CaHgO2 in R-3m | DFT-r2SCAN | shear modulus (Hill average) 16.01 GPa | Young's modulus (Hill average) 44.90 GPa | elastic constant C11 97.99 GPa | elastic constant C12 38.87 GPa | elastic constant C13 56.89 GPa
PbSnSSe in Pmm2 | DFT (LDA) | shear modulus (Hill average) 26.82 GPa | Young's modulus (Hill average) 68.68 GPa | Poisson's ratio (Hill average) 0.280 | longitudinal speed of sound in a polycrystal 3.524 km/s | transverse speed of sound in a polycrystal 1.947 km/s | elastic Debye temperature 219.0 K